DFT results

Within DFT (r2SCAN), ordered AgBr0.75I0.25 (space group I-42m) is found to have a hole mass (harmonic mean over directions) of 0.600 m_e.